First-principles data

When a Ge atom occupying a C lattice site in 4H-SiC (4H polytype, hexagonal (h) C site, charge +1, 1 unpaired electron) is calculated with r²SCAN (remark: rough, as its electronic state depends on the k-points), the separation between germanium and its 4th closest neighboring silicon atom is 2.23 Å and the bond-stretching force constant k between Ge and its 4th closest Si atom is 10.6 eV/Å².
When the surface reaction CH3CCH2N(CH3)CH3_ads → N(CH3)2_ads + CH3CCH2_ads at the Ni/Si-terminated (111) surface of NiSi is calculated with rev-vdW-DF2 (remark: not checked against measurements), the ΔE_rxn (species adsorbed separately) is -0.96 eV.
When a Cl atom (bonded to Mo, and to Zr of the surface; one of 2 alike) of intact adsorbed MoO2Cl2 on bare monoclinic ZrO2(-111) (coverage 0.75 per nm²) is calculated with r2SCAN ΔSCF on r2SCAN+rVV10 geometries (remark: its lab check passed, but had no case like this; at best metastable, as a reacted form is lower), the Cl 2p3/2 XPS binding energy referred to the vacuum level of the surface before adsorption and calibrated to a single measured peak is 203.59 eV.
When the reaction Ir(acac)(CO)2(g) + 6 Al(CH3)2Cl(g) → IrAl3(s) + AlH2(acac)(g) + 2 AlCl3(g) + 6 C2H2(g) + 2 CO(g) + 11 H2(g) (acac: acetylacetonate) is calculated with ωB97M(2) with measured sublimation enthalpies and rev-vdW-DF2's formation energy of the solid (remark: the same calculation in ωB97M-V missed its lab check), the enthalpy of reaction at 298 K is 15.99 eV.
We ran ωB97M-V/SMD//B3LYP-D4 on intermediate 1 in the scission of the Ge-O bond of SiGe (cluster model GeH2(SiH3)-OH) by the HF2⁻ anion in an aqueous medium (3 further explicit waters, etchant at 1 mol/L, associative path; at this point: adduct) and found that its Wiberg bond order (WBO) of the germanium–oxygen bond to the leaving group is 0.40, its intrinsic atomic orbital partial charge on the central germanium atom is 0.66 e, its IAO atomic charge on the departing O atom is -0.79 e and its Wiberg bond order of the new Ge–F bond is 0.33.
When interstitial C in wurtzite AlN (P63mc) (charge -2, no free-carrier scattering, 1e20 defects/cm³) is calculated with r2SCAN + T-matrix and Boltzmann transport (remark: this method missed its lab check on dopants that give free carriers; the defect's scattering is probably a little low), the average phonon-defect relaxation rate 1/τ at 2 THz, force-constant change only is 1.3 ns⁻¹, the average phonon-defect relaxation rate 1/τ at 3 THz, force-constant change only is 7.7 ns⁻¹, the average phonon-defect relaxation rate 1/τ at 4 THz, force-constant change only is 29 ns⁻¹, the average phonon-defect relaxation rate 1/τ at 6 THz, force-constant change only is 170 ns⁻¹, the average phonon-defect relaxation rate 1/τ at 8 THz, force-constant change only is 140 ns⁻¹ and the average phonon-defect relaxation rate 1/τ at 12 THz, force-constant change only is 130 ns⁻¹.
We ran rev-vdW-DF2 + harmonic transition-state theory on outward diffusion of O at the Ru/Si-terminated CsCl-type RuSi(110) surface (1.4 O atoms/nm², from its most stable site 2.15 to 4.3 Å deep to that up to 2.15 Å deep) (remark: not checked against measurements) and found that its log₁₀[k(200 °C)/s⁻¹] is 7.9, its log₁₀[k(300 °C)/s⁻¹] is 8.8 and its log₁₀[k(400 °C)/s⁻¹] is 9.4.
When a free pair of neutral silicon and calcium atoms (lowest electronic state found, relative to the separate atoms) is calculated with scalar-relativistic ωB97M-V (remark: not checked against measurements), the interaction energy ΔE_int at 1.6 Å is 7.049 eV, the interaction energy ΔE_int at 1.8 Å is 3.430 eV, the interaction energy ΔE_int at 2 Å is 1.695 eV, the interaction energy ΔE_int at 2.2 Å is 0.258 eV and the interaction energy ΔE_int at 2.4 Å is -0.728 eV.